- perovskite-type PbSnO₃, T = 0 K, single domain, constant-strain conditions, stress-free R3c geometry, pseudo-cubic c ≥ b ≥ a: r²SCAN+rVV10 with PBEsol's Born charges and ε∞ (remark: not checked against measurements; the cell is polar, so this may be a frozen ferroelectric's response) effective dielectric constant along the c axis over a ±1 MV/cm field range 74.9, induced polarization P_ind at E = 1 MV/cm (along c, stiffer polarity) 5.04 μC/cm², volumetric energy density stored at a c-axis bias of 1 MV/cm of the stiffer polarity 2.42 J/cm³, induced polarization at 1 MV/cm in the softer direction along the c axis 8.06 μC/cm², capacitive energy density at a c-axis field of 1 MV/cm (dielectrically softer polarity) 4.59 J/cm³
- a free-standing (011) film of 8 cation layers cut from polar orthorhombic (Pca21) HfO2, polar axis c, 1×2 cell, with 3 × (OH⁻ added on the positive face and H⁺ added on the negative face) per 74 Å² cell: one-shot HSE06 on r²SCAN+rVV10 orbitals and geometries (remark: not checked against measurements; includes the effect of the field from its faces' net charge; it may have no barrier to the lower form; only metastable) surface excess energy per unit area relative to the parent crystal and gaseous H₂O at 0 K, averaged over both sides 1.053 J/m2, energy above the monoclinic bulk (space group P21/c), with H₂O referenced to the free molecule at 0 K 377.1 meV per cation
- dissociative electron ionisation of an isolated CBr₂I₂ molecule into CBr₂I⁺, atomic iodine and 2 outgoing electrons: B2GP-PLYP-D3(BJ)//ωB97X-D3(BJ) (remark: this method's mean absolute error is over its lab check's limit) thermodynamic threshold (T = 0 K) 9.27 eV
- CaMgSi₂O₆ in the amorphous state, reaction Si-O + H2O → Si-OH + H-O of one molecule with one Si-O bond, one typical bond, r(Si–O) = 1.62 Å, CN(attacked Si) = 4 O, CN(leaving O) = 1 Si + 2 Ca, θ at O = 94°, 108° relative to the bond: r²SCAN+rVV10 (remark: a learned potential made the glass; other bonds change too) zero-point contribution to the precursor-state energy (referenced to the gas-phase molecule and pristine glass) 0.14 eV, zero-point energy correction to the reaction energy (relative to the free gas and the empty glass) 0.10 eV
- an adlayer of atomic Nb on Si-terminated NbSi2(10-12), 1.53 nm² cell: RPBE//rev-vdW-DF2 (remark: not checked against measurements; the surface itself rearranges; lies above a mixture of thinner and denser layers in rev-vdW-DF2) ΔE_f per adsorbate at 2.6 nm^-2 vs. Nb(s), mean 0.14 eV
- the reaction cyclo[C(C)CCHCHCHCH]* → cyclo[C(C)CCCHCHCH]* + H* on Ru(10-15): rev-vdW-DF2 carbon-hydrogen distance in the activated complex (bond being broken) 1.67 angstrom, magnitude of the TS imaginary frequency with the slab atoms held fixed 982 1/cm, net Bader charge of the adsorbate at the transition state -1.26 e, ZPE difference between transition state and initial state -0.20 eV
- gaseous FeF(CO)3, name: tricarbonylfluoroiron: B2GP-PLYP-D3(BJ)//ωB97X-D3(BJ) (remark: not checked against measurements; spin-contaminated) anion vertical detachment energy 2.29 eV
- rutile titanium(IV) oxide, Ti vacancy defect, charge -3, spin 1/2, about C1 symmetry, nucleus: O with 3 Ti at 1.93 to 2.01 Å, 2.66 Å from the atom with the most spin: DD-PBE0 on HSE06 geometries (remark: this charge is never the stable one; the sign means little, as η is near 1) ¹⁷O quadrupole coupling constant 1.33 MHz
- clean CoSi₂(111) surface with Si–Co–Si trilayer termination, surface Co atom (bonded to 7 Si, and to Al of the adsorbate; 0.6 Å below the adsorbate-free surface's top heavy atom; one of 3 alike) beside reacted AlEt3 (split into C2H5Al (on Co and Si) and 2 × C2H5 (on Si)), adsorption density 0.91 nm⁻²: r²SCAN ΔSCF on r²SCAN+rVV10 geometries (remark: its lab check passed, but had no case like this; other products may be lower) XPS chemical shift of Co 2p3/2 from the substrate component -0.32 eV, Co 2p3/2 XPS shift due to initial-state effects, measured from the substrate's own peak -0.19 eV, final-state component of the Co 2p3/2 CLS (referenced to the substrate line) -0.13 eV
- dipolar dissociation (DD) channel e⁻ + AlH₂(CF₃) → [CF₃]⁻ + [AlH₂]⁺ + e⁻ (gas phase): B2GP-PLYP-D3(BJ)//ωB97X-D3(BJ) (remark: not checked against measurements) thermodynamic threshold (T = 0 K) 8.74 eV
- gaseous RhF(OH)⁺, triplet, cation of: fluoro(hydroxo)rhodium: ωB97M-V//ωB97X-D3(BJ) (remark: the singlet is spin-contaminated, so the true gap is probably about twice this) ΔE(triplet → singlet) excluding zero-point energy 0.26 eV
- amorphous indium gallium zinc oxide with an atomic ratio of In:Ga:Zn = 4:2:3, O atom (of a hydroxyl; neighbours Ga at 1.84 Å (which has 4 O), Zn at 1.93 Å (4 O); H at 1.039 Å; 1.04 Å from the defect) at interstitial H (charge -1; as a hydroxyl; nearest metals Ga at 2.2 Å, Zn at 2.2 Å, Ga at 2.5 Å, Zn at 2.6 Å and In at 3.1 Å): LAK ΔSCF on r²SCAN geometries (remark: a learned potential made the glass; metals trap two of the electrons, and in HSE06 such forms are almost never as stable as charge +1; includes a lasting rearrangement of the glass; without the cell's charged background, about 0.2 eV higher per unit of positive charge) O 1s XPS binding energy shift vs. the mean over O atoms in the defect-free film 0.62 eV
- gas-phase dissociative electron attachment e⁻ + Si(CH2SiMe3)F3 → Si(CH2SiMe3)F2⁻ + F: r²SCAN-D4//ωB97X-D3(BJ) (remark: not checked against measurements) thermodynamic threshold (T = 0 K) 5.37 eV
- p(2×1)-O/Mo(110) (0.5 ML, threefold hollow), O atom (in CO; bonded to C) of reacted tricarbonyl(1,3-cyclohexadiene)ruthenium (split into C8H8O2Ru (on Mo and O) and CO (on Mo)), adsorption density 0.89 nm⁻²: r²SCAN ΔSCF on r²SCAN+rVV10 geometries (remark: its lab check passed, but had no case like this; other products may be lower) binding energy E_b of the oxygen 1s level with respect to the Fermi energy after calibration to one experimental line 531.28 eV
- MgSiO₃ in the amorphous state, reaction Si-O + HF → Si-F + H-O of one molecule with one Si-O bond, one typical bond, r(Si–O) = 1.62 Å, CN(attacked Si) = 4 O, CN(leaving O) = 1 Si + 2 Mg, θ at O = 98°, 130° relative to the bond: transition-state theory on r²SCAN+rVV10 (remark: not checked against measurements; a learned potential made the glass; other bonds change too; may be several orders of magnitude too high; the search is unsure in glasses with a metal; the highest of 2 saddles; includes the molecule's move from another atom, where it may react more easily; rough, as the saddle's unstable mode wasn't resolved; no tunnelling or back reaction) log10 rate coefficient (s⁻¹, molecule already at the bond, 25 °C) -31.6
- beta-Si3N4 (P63/m), C on Si's site next to a vacancy of N, charge +3, Cs symmetry, local vibrational mode: the highest of 2, mainly a stretch of N-C: PBEsol at r²SCAN's lattice mode frequency (harmonic) 1296 1/cm
- CF₃C(O)₂CC(CF₃)O* dissociation to CF₃C(O)CC(CF₃)O* + O* at the (211) surface of rhodium: rev-vdW-DF2 (remark: this method missed its lab check) activation barrier relative to the adsorbed reactant 0.37 eV
- pristine Cu(111), MoO2Cl2 adsorbed on a full inhibitor layer of acetylacetone (enol) (bound by Hacac → C5H7O2* + ½ H2; 2.7 per nm²), supercell area of 1.48 nm²: r²SCAN+rVV10 (remark: the adsorbed precursor is ionized, so this holds only at about one per cell) shortest distance from the molecule's Mo to an inhibitor's C 3.46 angstrom, z(Mo, precursor) − z(top heavy atom, undisturbed layer) 2.6 angstrom, Bader net charge of the adsorbate -0.46 e
- Ti(N(CH3)2)2(NH) adsorbed on N/Ti-terminated TiN(100): rev-vdW-DF2 (remark: this method missed its lab check) formation energy ΔE_f with respect to solid titanium and gaseous CH₄, NH₃ and H₂ 0.36 eV
- silicon-rich amorphous SiN:H containing 13 at.% hydrogen (modeled as Si₅₂N₅₆H₁₆), reaction Si-N + H2O → Si-OH + H-N of one molecule with one Si-N bond, a single typical 1.71 Å bond between the attacked Si (bound to 4 N) and the leaving N (bound to 3 Si, angles to the bond 105° and 117°): PBE0-D3(BJ) on r²SCAN+rVV10 geometries (remark: not checked against measurements; the glass is a bond-switching model) pre-reaction complex (PRC) formation energy from the free gas molecule and the empty glass host -0.48 eV
- hexagonal germanium(IV) oxide, Ge vacancy defect, charge 0, atom: O with 2 O at 1.42 to 1.48 Å, part of the defect: DFT-r2SCAN QTAIM atomic charge of O in the ground state -0.05 e, change in O Bader charge relative to the perfect crystal 1.21 e
- H-passivated GaN(0001̄), neutral Mg atom on Ga's site, θ_H = 0.75 ML, cell area 1.05 nm²: r²SCAN+rVV10 (remark: the polar slab has an unscreened field) average bond length between Mg in the second atomic layer and its host neighbors 2.04 angstrom, mean length of the Mg atom's bonds to the host (in the fourth atomic layer) 2.04 Å, d_avg of the Mg–host bonds with Mg in atomic layer 6 2.03 angstrom
- a-Ga-Zn-O (cation ratio Ga:Zn = 1:2), Zn atom (bonded to 4 O; 3.58 Å from the defect) at an O vacancy holding one H (charge -1; as H on metal; the missing O was bonded to 2 Ga and 1 Zn; nearest metals Zn at 1.6 Å, Ga at 1.8 Å, Zn at 3.0 Å, Ga at 3.2 Å and Zn at 3.3 Å): DFT-r2SCAN (remark: not checked against measurements; a learned potential made the glass; metals trap two of the electrons, and in HSE06 such forms are almost never as stable as charge +1; without the cell's charged background, about 0.2 eV higher per unit of positive charge; with the core hole its sign may differ) initial-state ΔBE(Zn 1s) vs. the Zn mean in the defect-free film 0.40 eV, Zn 1s binding energy shift without final-state effects, relative to the same atom in the absence of the defect 0.03 eV
- gaseous Hf(OtBu)2, name: bis(tert-butoxo)hafnium: ωB97X-D3(BJ) Hf(center)–O(ligand) distance 1.899 angstrom, angle subtended at Hf by two O atoms 139 degrees
- OH-terminated α-Al₂O₃(0001) with a bridging-OH coverage of 15.3 per nm², reaction O-AlMe(OiPr)* → O-AlHMe* + Me2C=O (β-hydride elimination; following O-H* + AlMe2(OiPr) → O-AlMe(OiPr)* + CH4; the grafted Al is bonded to one O and one OH of the surface), surface supercell of 1.37 nm²: r²SCAN+rVV10 (remark: not checked against measurements) E_rxn to fully separated products 2.55 eV, ΔE_rxn (adsorbed products, before desorption) 1.88 eV, ΔE_des of the gaseous product 0.66 eV
- a-SiO₂-coated a-InGaZnO₄, Zn atom (bonded to 4 O at 1.96 to 2.08 Å; 4.4 Å from the defect's centre; 4.1 Å into the amorphous InGaZnO4 from the interface) at a Ga vacancy with added H (charge +1; spin moment 1 μB; 2.8 Å into the amorphous InGaZnO4 from the interface) in a stack: HSE06 ΔSCF (remark: atoms' shifts narrowly missed their lab check; one small model of the interface; the mean of any spin-split line; includes a wider rearrangement of the stack) Zn 2p CLS vs. the same atom with the defect absent 0.23 eV
- alpha-GeTe (R3m), Ga on Ge's site: DD-RSH-CAM + a hydrogenic model with r²SCAN's band mass (remark: spin-orbit coupling matters here, and is left out; this method missed its lab check) (0/-1) charge transition level above the VBM 0.00 eV, (0/-1) charge transition level below the CBM 0.55 eV
- aqueous cleavage of the Ge-S bond of Ge(OH)3-SGeH3 (a cluster model of sulfur-passivated germanium) by H3PO4, 3 extra explicit H2O, [etchant] = 1 M, associative pathway: r²SCAN-D4/SMD//B3LYP-D4 (remark: this method missed its lab check) Gibbs free energy barrier at 25 °C (largest rise from the reactants or any preceding minimum) 70.0 kJ mol⁻¹, log10 of the pseudo-first-order Eyring rate constant per bond in s⁻¹ at 25 °C and 1 mol/L etchant 0.5
- gas-phase reaction between Zn(C₂H₅)₂ and CH₃ yielding Zn(CH₃CH)(C₂H₅) and CH₄ by abstraction: ωB97X-D3(BJ) first product's Hirshfeld charge on zinc 0.45 e, C–H internuclear separation for the new bond in the second-listed product 1.10 angstrom, Mayer's bond order for the new carbon-hydrogen bond in the second-listed product 1.00, Hirshfeld charge on C in the second product -0.17 e
- pristine surface of amorphous InGaZnO₄, C atom (bonded to H, 2 C and Mg; one of 2 alike) of intact adsorbed MgCp2, adsorption density 0.86 nm⁻²: HSE06 ΔSCF on r²SCAN+rVV10 geometries (remark: its lab check passed, but had no case like this; one small patch, and a learned potential made the glass; partly dissociated, with a bond stretched by over 18%; at best metastable, as a reacted form is lower) C 1s XPS binding energy referred to the vacuum level of the surface before adsorption and calibrated to a single measured peak 289.63 eV
- germanium (Fd3̄m), ISF lying in the (111) plane, 3% compressive strain normal to the plane, including the work done against the constant normal stress: DFT-r2SCAN (remark: not checked against measurements) fault energy per unit area 102 mJ/m²
- inward diffusion of O at the Pd(111) surface, 1.7 O atoms/nm², from its most stable site on the surface to that up to 2.15 Å deep: rev-vdW-DF2 overall energy barrier without zero-point correction 2.29 eV, zero-point vibrational energy (ZPVE) correction to the barrier height -0.02 eV, pre-exponential factor at 300 °C 7.4e+12 s⁻¹